First-principles data

| compound | functional | remark | formation energy when neutral (from bcc Mo and bcc W) [eV] |
|---|---|---|---|
| freestanding 2H-phase WS2 monolayer with one W atom replaced by Mo under 2% in-plane biaxial compression | HSE06 | not checked against measurements | -0.21 |